First-principles data

## interstitial H at the Si-terminated CoSi₂(111)/Ru(0001) coincidence interface, energetically preferred interstitial position, 0.86 nm² per solute atom, surface-cell ratio 7:13, rotation angle 5.2°, 2% and 2% strain applied to Ru
r2SCAN results
remark: not checked against measurements; an idealized interface, with no sites tried inside the Ru
energy of the segregated solute minus that of the solute at an interstitial site in bulk CoSi₂: -0.90 eV

## interstitial F at the Σ9 (221)[1-10] symmetric tilt grain boundary in fluorite CoSi2, most favorable interstitial site, 1 solute per 1.27 nm² of boundary
r2SCAN results
remark: not checked against measurements
energy of the segregated solute minus that of the solute at an interstitial site in bulk CoSi₂: -1.56 eV

## interstitial O at the Si-terminated CoSi₂(111)/Ti(0001) coincidence interface, energetically preferred interstitial position, 0.86 nm² per solute atom, surface-cell ratio 7:12, rotation angle 10.9°, -2.2% and -2.2% strain applied to Ti
r2SCAN results
remark: not checked against measurements; an idealized interface, with no sites tried inside the Ti; the partner has distorted; the host has moments that may be an artifact; the interface was relaxed in a higher electronic state
energy of the segregated solute minus that of the solute at an interstitial site in bulk CoSi₂: -4.91 eV

## interstitial O at the coincidence interface of Si-terminated CoSi2(111) with two sheets of graphene, solute coverage of one atom per 1.10 nm², surface unit cells matched 3:7, relative rotation 10.9°, 0.1% and 0.1% strain on graphene
RPBE+D4 results
remark: not checked against measurements; an idealized interface, with no sites tried inside the graphene
segregation energy for the energetically preferred site, interstitial solute in bulk CoSi₂ as reference (negative = stable segregation): -1.86 eV

## interstitial O at the coincidence interface of Si-terminated CoSi2(111) with N-terminated wurtzite AlN(000-1), one solute per 1.10 nm² of interface, lattice-matched at 9:13 surface cells with a 13.9° twist, mismatch strain of 0.7% and 0.7% taken up by AlN
PBEsol results
remark: not checked against measurements; an idealized interface, with no sites tried inside the AlN; a lower, rearranged form isn't counted
segregation energy for the energetically preferred site, interstitial solute in bulk CoSi₂ as reference (negative = stable segregation): -1.77 eV